Computed values

[r2SCAN] wurtzite AlN (P63mc), Ge on Al's site next to Hf on Al's site, charge 0 (remark: such values missed their lab check): initial-state N 1s binding-energy shift from the perfect crystal (one atom 2.0 Å from the defect's centre) = -1.20 eV, initial-state N 1s binding-energy shift from the perfect crystal (one atom 2.2 Å from the defect's centre) = 0.23 eV, initial-state N 1s binding-energy shift from the perfect crystal (one atom 2.5 Å from the defect's centre) = 0.32 eV, initial-state N 1s binding-energy shift from the perfect crystal (one atom 2.6 Å from the defect's centre) = 0.32 eV, initial-state N 1s binding-energy shift from the perfect crystal (mean over 2 atoms 3.0 Å from the defect's centre) = 0.59 eV, initial-state N 1s binding-energy shift from the perfect crystal (one atom 3.4 Å from the defect's centre) = -0.09 eV
[r2SCAN] hexagonal boron nitride, complex formed by the nitrogen vacancy and an aluminum-for-boron substitution, expt. lattice, Q = +1 (remark: such values missed their lab check): initial-state N 1s binding-energy shift from the perfect crystal (mean over 2 atoms 2.1 Å from the defect's centre) = -0.26 eV, initial-state N 1s binding-energy shift from the perfect crystal (mean over 2 atoms 2.6 Å from the defect's centre, the lower in value of 2 sorts there) = 1.47 eV, initial-state N 1s binding-energy shift from the perfect crystal (one atom 2.6 Å from the defect's centre, the higher in value of 2 sorts there) = 2.08 eV, initial-state N 1s binding-energy shift from the perfect crystal (mean over 2 atoms 3.0 Å from the defect's centre) = 1.35 eV